DFT results

[PBEsol] cubic pyrochlore AgSbO3: unit cell dimension a = 10.29 Å; vs expt.: a = 10.32 Å (pyrochlore type, X-ray powder diffraction)
[PBEsol] TaNbWSi6 (P2): unit cell dimension a = 4.700 Å, cell length b = 6.524 Å, cell length c = 4.728 Å
[rev-vdW-DF2] GeSb2Te4 (R3m), Ag substituting for Ge, 1 in 4: unit cell dimension a = 4.266 Å, cell length c = 40.88 Å, average nearest-neighbor distance at the 3-coordinate dopant site = 2.852 Å, relative variation of the volume per atom = -1.542 %
[PBE] Ge4SiC (P3m1): unit cell dimension a = 3.790 Å, cell length c = 9.333 Å
[PBE] Sn3Se2Te (P-3m1), As_Te, 1 in every 4 substituted: unit cell dimension a = 4.315 Å, cell length c = 10.71 Å, average nearest-neighbor distance at the 6-coordinate dopant site = 2.986 Å, relative variation of the volume per atom = -1.526 %
[PBEsol] InAlPSb (Pmm2), Zn_Al, 1 in every 8 substituted: unit cell dimension a = 4.127 Å, cell length b = 4.266 Å, cell length c = 6.100 Å, average nearest-neighbor distance at the 4-coordinate dopant site = 2.496 Å, relative variation of the volume per atom = -0.475 %
[PBE] alpha-Ga4GeO8 (C2/m), Zn_Ga (6-fold site), 1 in every 8 substituted: unit cell dimension a = 12.55 Å, cell length b = 3.053 Å, cell length c = 9.591 Å, average nearest-neighbor distance at the 6-coordinate dopant site = 2.094 Å, relative variation of the volume per atom = 1.299 %
[PBEsol] Ga5AlN6 (P3m1), Si substituting for Ga (site 2 of 5), 20% Si: unit cell dimension a = 3.167 Å, cell length c = 15.35 Å, average nearest-neighbor distance at the 4-coordinate dopant site = 1.863 Å, relative variation of the volume per atom = -1.027 %
[PBEsol] ZnCdO2 (P-4m2), Al substituting for Cd, 1 in 8: unit cell dimension a = 3.370 Å, cell length c = 4.769 Å, average nearest-neighbor distance at the 4-coordinate dopant site = 1.807 Å, relative variation of the volume per atom = -2.503 %
[PBEsol] Hf2TiC3 (P-3m1): unit cell dimension a = 3.193 Å, cell length c = 7.788 Å
[r²SCAN] cubic perovskite SrTiO3: unit cell dimension a = 3.913 Å; vs expt.: a = 3.905 Å
[r²SCAN] Ac2ZnPb (Fm-3m), Sr_Ac, 1 in every 16 substituted: unit cell dimension a = 8.103 Å, average nearest-neighbor distance at the 8-coordinate dopant site = 3.523 Å, relative variation of the volume per atom = -0.117 %
[PBE] InGa2As3 (Cm): unit cell dimension a = 7.223 Å, cell length b = 12.49 Å, cell length c = 4.160 Å
[PBEsol] AgBiO2 (C2/m): unit cell dimension a = 12.41 Å, cell length b = 3.548 Å, cell length c = 6.592 Å, crystallographic density D_x = 8.067 g/cm^3, average distance from each atom to its closest neighbor = 2.070 Å, angle between the a and c axes of the conventional cell = 98.32 degrees
[PBEsol] face-centered cubic Pt: unit cell dimension a = 3.919 Å, crystallographic density D_x = 21.53 g/cm^3, average distance from each atom to its closest neighbor = 2.771 Å, average bond length from Pt to its 12 closest atoms = 2.771 Å; vs expt.: a = 3.923 Å (face-centered cubic), density = 21.45 g/cm³ (native platinum)
[PBE] Cu6As2P3Br3 (R3): unit cell dimension a = 11.74 Å, cell length c = 7.699 Å
[PBE] Ni2CuSn (Amm2), Ga_Sn (site 1 of 2), 1 in every 8 substituted: unit cell dimension a = 4.290 Å, cell length b = 5.325 Å, cell length c = 9.291 Å, average nearest-neighbor distance at the 12-coordinate dopant site = 2.616 Å, relative variation of the volume per atom = -1.462 %
[PBE+D3(BJ)] PbSnI4 (R-3m), Te_I (next to 3 Pb), x_Te = 6.25%: unit cell dimension a = 4.463 Å, cell length c = 41.97 Å, average nearest-neighbor distance at the 3-coordinate dopant site = 3.107 Å, relative variation of the volume per atom = -2.183 %
[r²SCAN] columbite TiO2, vanadium substituting for Ti, 1 in every 8 substituted: unit cell dimension a = 4.540 Å, cell length b = 5.502 Å, cell length c = 4.912 Å, average nearest-neighbor distance at the 6-coordinate dopant site = 1.947 Å, relative variation of the volume per atom = -0.375 %
[PBEsol] In6SbAs4P (Cm): unit cell dimension a = 7.479 Å, cell length b = 12.95 Å, cell length c = 7.108 Å
[PBEsol] rocksalt ScN: unit cell dimension a = 4.465 Å, crystallographic density D_x = 4.399 g/cm^3, average distance from each atom to its closest neighbor = 2.233 Å, shortest interatomic distance = 2.233 Å; vs expt.: a = 4.502 Å (rocksalt), density = 4.21 g/cm³ (cubic, theoretical (fully dense) density)
[PBEsol] Ge2BiSbTe5 (Cm): unit cell dimension a = 13.47 Å, cell length b = 6.052 Å, cell length c = 9.478 Å, crystallographic density D_x = 6.709 g/cm^3, average distance from each atom to its closest neighbor = 2.853 Å, angle between the a and c axes of the conventional cell = 134.5 degrees
[PBE] IrPt3Si4 (Pm), Ni_Ir, 1 in every 4 substituted: unit cell dimension a = 5.540 Å, cell length b = 3.602 Å, cell length c = 6.003 Å, average nearest-neighbor distance at the 10-coordinate dopant site = 2.606 Å, relative variation of the volume per atom = -0.774 %
[r2SCAN+D3(BJ)] 2H-WS2, Nb_W, 1 in every 8 substituted: unit cell dimension a = 3.196 Å, cell length c = 12.23 Å, average nearest-neighbor distance at the 6-coordinate dopant site = 2.436 Å, relative variation of the volume per atom = 0.368 %
[PBEsol] Hf2CSi (Pmn21), Al substituting for Si, 1 in 8: unit cell dimension a = 3.181 Å, cell length b = 7.119 Å, cell length c = 5.403 Å, average nearest-neighbor distance at the 9-coordinate dopant site = 2.750 Å, relative variation of the volume per atom = -0.960 %
[rev-vdW-DF2] ordered MoSe0.5Te1.5 (P-6m2), Sb_Se, 1 in every 6 substituted: unit cell dimension a = 3.495 Å, cell length c = 27.36 Å, average nearest-neighbor distance at the 3-coordinate dopant site = 2.779 Å, relative variation of the volume per atom = 0.174 %
[PBEsol] HfNbC2 (P4/mmm), Y_Hf, 1 in every 8 substituted: unit cell dimension a = 3.216 Å, cell length c = 4.533 Å, average nearest-neighbor distance at the 6-coordinate dopant site = 2.331 Å, relative variation of the volume per atom = 1.333 %
[PBE] SrGa2In2 (Imm2): unit cell dimension a = 4.582 Å, cell length b = 4.890 Å, cell length c = 11.60 Å, crystallographic density D_x = 5.835 g/cm^3, average distance from each atom to its closest neighbor = 2.886 Å, shortest interatomic distance = 2.684 Å
[r²SCAN] AgCu2Sn (P-6m2): unit cell dimension a = 4.100 Å, cell length c = 4.878 Å
[LDA] CuZn (R-3m): unit cell dimension a = 2.580 Å, cell length c = 12.35 Å, crystallographic density D_x = 9.020 g/cm^3, average distance from each atom to its closest neighbor = 2.541 Å, shortest interatomic distance = 2.541 Å; vs expt.: CuZn (zhanghengite, Pm-3m): density = 8.32 g/cm³ (calculated from X-ray cell)
[PBEsol] MAX-phase Cr2CGe: unit cell dimension a = 2.900 Å, cell length c = 11.89 Å; vs expt.: a = 2.954, c = 12.08 Å (MAX phase)
[r2SCAN+D3(BJ)] HfZrSe3Te (P3m1), S_Te, 1 in every 4 substituted: unit cell dimension a = 3.795 Å, cell length c = 12.65 Å, average nearest-neighbor distance at the 3-coordinate dopant site = 2.535 Å, relative variation of the volume per atom = -1.256 %